Crystal, System, Functional, Remark, Result
gas-phase reaction Cd(OH)2 → Cd(OH) + OH, -, a collision-limit estimate on ωB97M(2)//PBE0-D3(BJ), not checked against measurements, log10 of an upper bound on the high-pressure rate constant in s⁻¹ (200 °C) -20.5; log10 of an upper bound on the high-pressure rate constant in s⁻¹ (300 °C) -13.9; log10 of an upper bound on the high-pressure rate constant in s⁻¹ (400 °C) -9.3
gas-phase reaction TaEt3 → TaEt2 + Et, -, a collision-limit estimate on ωB97M-V//PBE0-D3(BJ), not checked against measurements; a ground state's spin is unsure, log10 of an upper bound on the high-pressure rate constant in s⁻¹ (200 °C) -9.8; log10 of an upper bound on the high-pressure rate constant in s⁻¹ (300 °C) -4.7; log10 of an upper bound on the high-pressure rate constant in s⁻¹ (400 °C) -1.1
gas-phase reaction Sc(C5Me5)3 → Sc(C5Me5)2 + C5Me5, -, a collision-limit estimate on PBE0-D3(BJ), not checked against measurements, log10 of an upper bound on the high-pressure rate constant in s⁻¹ (200 °C) 10.9
gas-phase reaction Rh(acac)(C4H6) → Rh(acac) + butadiene, "C4H6: butadiene, acac: acetylacetonato", a collision-limit estimate on CCSD(T)//PBE0-D3(BJ), not checked against measurements; a ground state's spin is unsure, log10 of an upper bound on the high-pressure rate constant in s⁻¹ (200 °C) -16.1; log10 of an upper bound on the high-pressure rate constant in s⁻¹ (300 °C) -9.8; log10 of an upper bound on the high-pressure rate constant in s⁻¹ (400 °C) -5.3
gas-phase reaction CoCl3 → CoCl2 + Cl, -, a collision-limit estimate on r2SCAN-D4//PBE0-D3(BJ), not checked against measurements, log10 of an upper bound on the high-pressure rate constant in s⁻¹ (200 °C) -11.2; log10 of an upper bound on the high-pressure rate constant in s⁻¹ (300 °C) -6.5; log10 of an upper bound on the high-pressure rate constant in s⁻¹ (400 °C) -3.2
gas-phase reaction Co(acac)(C2H4)2 → Co(C2H4)2 + acac, acac: acetylacetonato, a collision-limit estimate on PBE0-D3(BJ), not checked against measurements; a ground state's spin is unsure, log10 of an upper bound on the high-pressure rate constant in s⁻¹ (200 °C) -17.4; log10 of an upper bound on the high-pressure rate constant in s⁻¹ (300 °C) -11.0; log10 of an upper bound on the high-pressure rate constant in s⁻¹ (400 °C) -6.4
gas-phase reaction GaH2Et → GaHEt + H, -, a collision-limit estimate on r2SCAN-D4//PBE0-D3(BJ), not checked against measurements, log10 of an upper bound on the high-pressure rate constant in s⁻¹ (200 °C) -19.3; log10 of an upper bound on the high-pressure rate constant in s⁻¹ (300 °C) -13.0; log10 of an upper bound on the high-pressure rate constant in s⁻¹ (400 °C) -8.5
gas-phase reaction ReO3(OEt) → ReO3 + OEt, -, a collision-limit estimate on ωB97M(2)//PBE0-D3(BJ), not checked against measurements, log10 of an upper bound on the high-pressure rate constant in s⁻¹ (200 °C) -25.7; log10 of an upper bound on the high-pressure rate constant in s⁻¹ (300 °C) -17.8; log10 of an upper bound on the high-pressure rate constant in s⁻¹ (400 °C) -12.2
the gas-phase reaction Nb(OiPr)5 → Nb(OiPr)4 + OiPr, -, a collision-limit estimate on ωB97M-V//PBE0-D3(BJ), not checked against measurements, log10 of an upper bound on the high-pressure rate constant in s⁻¹ (200 °C) -21.1; log10 of an upper bound on the high-pressure rate constant in s⁻¹ (300 °C) -13.7; log10 of an upper bound on the high-pressure rate constant in s⁻¹ (400 °C) -8.6
the gas-phase reaction Ni(OAc)2 → Ni(OAc) + OAc, -, a collision-limit estimate on r2SCAN-D4//PBE0-D3(BJ), not checked against measurements; a ground state's spin is unsure, log10 of an upper bound on the high-pressure rate constant in s⁻¹ (200 °C) -25.3; log10 of an upper bound on the high-pressure rate constant in s⁻¹ (300 °C) -17.5; log10 of an upper bound on the high-pressure rate constant in s⁻¹ (400 °C) -12.0
the gas-phase reaction [Lu(NH2)3]2 → 2 Lu(NH2)3, -, a collision-limit estimate on CCSD(T)//PBE0-D3(BJ), not checked against measurements, log10 of an upper bound on the high-pressure rate constant in s⁻¹ (200 °C) -12.4; log10 of an upper bound on the high-pressure rate constant in s⁻¹ (300 °C) -6.7; log10 of an upper bound on the high-pressure rate constant in s⁻¹ (400 °C) -2.7
gas-phase reaction Cu(acac)(thf) → Cu(acac) + THF, "acac: acetylacetonato, thf: tetrahydrofuran", a collision-limit estimate on PBE0-D3(BJ), not checked against measurements, log10 of an upper bound on the high-pressure rate constant in s⁻¹ (200 °C) 9.2; log10 of an upper bound on the high-pressure rate constant in s⁻¹ (300 °C) 10.8; log10 of an upper bound on the high-pressure rate constant in s⁻¹ (400 °C) 11.8
the gas-phase reaction GeCp2 → GeCp + Cp, -, a collision-limit estimate on ωB97M(2)//PBE0-D3(BJ), not checked against measurements, log10 of an upper bound on the high-pressure rate constant in s⁻¹ (200 °C) -11.9; log10 of an upper bound on the high-pressure rate constant in s⁻¹ (300 °C) -6.4; log10 of an upper bound on the high-pressure rate constant in s⁻¹ (400 °C) -2.5
gas-phase reaction ReCp(CO)2(N2) → ReCp(CO)(N2) + CO, -, a collision-limit estimate on ωB97M-V//PBE0-D3(BJ), not checked against measurements; a ground state's spin is unsure, log10 of an upper bound on the high-pressure rate constant in s⁻¹ (200 °C) -11.5; log10 of an upper bound on the high-pressure rate constant in s⁻¹ (300 °C) -6.3; log10 of an upper bound on the high-pressure rate constant in s⁻¹ (400 °C) -2.6
gas-phase reaction InCl2(OSiH3) → InCl2 + OSiH3, -, a collision-limit estimate on ωB97M-V//PBE0-D3(BJ), not checked against measurements, log10 of an upper bound on the high-pressure rate constant in s⁻¹ (200 °C) -20.9; log10 of an upper bound on the high-pressure rate constant in s⁻¹ (300 °C) -14.0; log10 of an upper bound on the high-pressure rate constant in s⁻¹ (400 °C) -9.1
gas-phase reaction WF5(NHMe) → WF5 + NHMe, -, a collision-limit estimate on r2SCAN-D4//PBE0-D3(BJ), not checked against measurements, log10 of an upper bound on the high-pressure rate constant in s⁻¹ (200 °C) -16.4; log10 of an upper bound on the high-pressure rate constant in s⁻¹ (300 °C) -10.0; log10 of an upper bound on the high-pressure rate constant in s⁻¹ (400 °C) -5.6